r2SCAN predicts that Ta5Zn18 [P4/mmm] (no spin) has a formation enthalpy of -0.04 eV/atom.

PBE predicts that Mn2FeSbO6 [R3] has a formation enthalpy of -1.36 eV/atom.

r2SCAN+rVV10 predicts that monoclinic Bi$_{4}$O$_{5}$Se [C2/m] has a formation enthalpy of -1.18 eV/atom.

r2SCAN predicts that orthorhombic BZO [Imma] has a formation enthalpy of -3.60 eV/atom. In experiments on BaZrO3 (Pm-3m), the formation enthalpy is -1779.5 kJ/mol, or -3.6886 eV/atom (298 K).